TlInClBr (space group P4mm); PBE0; computed direct gap E_g,dir 3.089 eV
Sn3Ni4Sb9 (space group Cm, no. 8); DFT-PBE; computed band gap on the k-point mesh, which may exceed the true gap (0 if below 0.1 eV) 0.00 eV
ordered W0.5Mo0.5PI (space group Pmc21, no. 26), at a pressure of 1 GPa; r2SCAN+D3(BJ); density of states within about 0.4 eV of the Fermi energy 0.546 states/eV per atom
WMoO6 (space group Pm); rev-vdW-DF2; volume 12.7 Å³ per atom